DFT results

HfZr2MoC4 (R3m), neutral Hf-on-Zr antisite (site 1 of 2), 32-atom cell, from the pure elements; r²SCAN-L (remark: doubtful: it includes the strain energy of another functional's geometry); defect formation energy -0.25 eV
Pt5S4Se6 (P-3m1), neutral Se-on-Pt antisite (site 1 of 3), 45-atom cell, from the pure elements; r²SCAN+D3(BJ); defect formation energy 1.89 eV
SrCoSeO6 (P312), neutral Li at an interstitial site (Li_i), 27-atom supercell, elemental reference states; GGA-PBEsol; defect formation energy -3.22 eV
TiSi2C3 (Cm), neutral Ti monovacancy (VTi) (site 2 of 2), 48-atom supercell, elemental reference states; PET-OMat-S (machine-learned potential); defect formation energy 5.74 eV
CuHg2GaTe4 (I-4), neutral Cu interstitial (Cu_i), 32-atom supercell, elemental reference states; AM05 (remark: doubtful: it includes the strain energy of another functional's geometry); defect formation energy 0.99 eV
Ca2Cu4AlGe3 (P-4m2), neutral Ge monovacancy (VGe) (5-fold site), 30-atom supercell, elemental reference states; r²SCAN+SOC (remark: doubtful: it includes the strain energy of another functional's geometry); defect formation energy 2.23 eV
Ta2NbMo3 (P4/mmm), neutral Mo-on-Nb antisite (MoNb), 24-atom supercell, elemental reference states; N12; defect formation energy 0.01 eV
Cd2Zn4S5Se (Cm), neutral Se-on-S antisite (site 4 of 5), 36-atom cell, from the pure elements; MACE-MPA-0 (machine-learned potential); defect formation energy 0.09 eV
GeSi12C3 (P1), neutral Si monovacancy (VSi) (site 6 of 12), 32-atom supercell, elemental reference states; MACE-MPA-0 (machine-learned potential); defect formation energy 1.61 eV
Sc2MoO6 (P42/mnm), neutral Sc monovacancy (VSc), 36-atom supercell, elemental reference states; GGA-PBEsol; defect formation energy 13.02 eV
HfTiN (C2/m), neutral Ti-on-Hf antisite, 36-atom cell, from the pure elements; GGA-PBEsol; defect formation energy 0.01 eV
Ir2Cu3Al3 (P3m1), neutral Al monovacancy (VAl) (6-fold site), 32-atom supercell, elemental reference states; vdW-DF2 (remark: doubtful: it includes the strain energy of another functional's geometry); defect formation energy 0.70 eV
SbS (P-3m1), neutral S vacancy (site 3 of 3), 36-atom cell, S-rich; MACE-MPA-0 (machine-learned potential) (remark: doubtful: it includes the strain energy of another functional's geometry); defect formation energy 1.16 eV
ZrNi3Ge2Si2 (Pm), neutral Si-on-Ge antisite (SiGe) (6-fold site), 32-atom supercell, elemental reference states; GGA-PBEsol; defect formation energy -0.76 eV
Ba8RhAu4 (R-3m), neutral Rh-on-Au antisite (RhAu) (site 1 of 2), 26-atom supercell, elemental reference states; r²SCAN+D3(BJ)-ATM; defect formation energy 1.80 eV
Cd5Hg2S6Se (Imm2), neutral Cd vacancy (site 3 of 5), 28-atom cell, from the pure elements; r²SCAN+D3(BJ)-ATM (remark: doubtful: it includes the strain energy of another functional's geometry); defect formation energy 4.62 eV
Al7P4As3 (Cm), neutral Al monovacancy (VAl) (site 4 of 7), 42-atom supercell, elemental reference states; r²SCAN; defect formation energy 5.43 eV
ThCr2Si2-type LaCo2Si2, neutral Co-on-Si antisite (CoSi), 25-atom supercell, elemental reference states; MACE-MPA-0 (machine-learned potential); defect formation energy 2.32 eV
Ti2AlC (R3m), neutral Al monovacancy (VAl), 64-atom supercell, elemental reference states; HSE (remark: doubtful: it includes the strain energy of another functional's geometry); defect formation energy 3.00 eV
Ru2Ir9Ni (P4/mmm), neutral Ni-on-Ru antisite (NiRu), 48-atom supercell, elemental reference states; PET-OMat-S (machine-learned potential); defect formation energy 0.37 eV
Pd14ZnAs (Amm2), neutral Zn-on-Pd antisite (ZnPd) (site 1 of 7), 32-atom supercell, elemental reference states; PET-OMAD-S (machine-learned potential); defect formation energy -1.34 eV
Cd2HgS3 (Cm), neutral Hg monovacancy (VHg) (site 2 of 2), 36-atom supercell, elemental reference states; r²SCAN; defect formation energy 3.21 eV
Ra2MgMoO6 (Fm-3m), neutral O monovacancy (VO), 30-atom supercell, elemental reference states; r²SCAN; defect formation energy 5.50 eV
Hf2Co12Si7 (P-6), neutral Co vacancy (11-fold site), 42-atom cell, from the pure elements; GGA-PBEsol (remark: doubtful); defect formation energy 1.35 eV